1. amorphous InGaZnO4 (a-InGaZnO4), In atom (with a share of the trapped electrons; neighbours O at 2.15, 2.20 and 2.22 Å; nearest metal In at 2.85 Å; 2.95 Å from the defect) at interstitial H (charge -1; as a hydroxyl; nearest metals Ga at 2.7 Å, In at 2.8 Å, In at 2.8 Å, Zn at 2.9 Å and In at 2.9 Å): LAK ΔSCF on r2SCAN geometries (remark: not checked against measurements; a learned potential made the glass; it may ionize in a larger cell; metals trap two of the electrons, and in HSE06 such forms are almost never as stable as charge +1; without the cell's charged background, about 0.2 eV higher per unit of positive charge) core-level In 3d binding-energy shift (relative to its element's mean in the defect-free film) -0.87 eV